DFT results

formula  space group  system  theory  result
TiN  -  +2% axial strain along [001] at fixed cross-section  PBE+D3(BJ)-ATM  density of states at the Fermi level 0.426 states/eV per atom; ⟨vF⟩ 7.061 10⁵ m/s; strain-induced change in total energy 7.128 meV per atom; uniaxial stress (tension positive) 11.56 GPa
NiZnSn2  P-3m1, No. 164  -3% (0001) biaxial strain, out-of-plane dimension fixed  PBEsol  density of states at the Fermi level 0.355 states/eV per atom; ⟨vF⟩ 9.395 10⁵ m/s; ⟨σ∥⟩ (tension positive) -7.525 GPa
ZrNbN2  I41/amd, No. 141  (001) biaxial strain, ε = +1%  LDA  density of states at the Fermi level 0.454 states/eV per atom; ⟨σ∥⟩ (tension positive) 7.151 GPa
Rh  -  -  PBEsol  density of states at the Fermi level 1.226 states/eV per atom; ⟨vF⟩ 6.357 10⁵ m/s
VMoSe3S  P3m1, No. 156  constrained to the WMoSe3S lattice  PBE+D3(BJ)  density of states at the Fermi level 0.208 states/eV per atom; near-EF spin polarization -28.25 %; highest spin moment of any atom 0.771 μ_B
VN  P63mc, No. 186  P = 9 GPa  PBEsol  density of states at the Fermi level 0.406 states/eV per atom; ⟨vF⟩ 2.372 10⁵ m/s; relative enthalpy (rocksalt structure taken as zero) 330.2 meV per atom
ErVC2  R-3m, No. 166  constrained to the ErNbC2 lattice  PBEsol  density of states at the Fermi level 1.954 states/eV per atom; ⟨vF⟩ 0.957 10⁵ m/s; near-EF spin polarization -85.69 %; highest spin moment of any atom 2.691 μ_B
rutile PdF2  P42/mnm  -  PBE  density of states at the Fermi level 0.788 states/eV per atom; C11 92.69 GPa; C12 78.79 GPa; C13 93.19 GPa; C33 163.3 GPa; C44 -11.09 GPa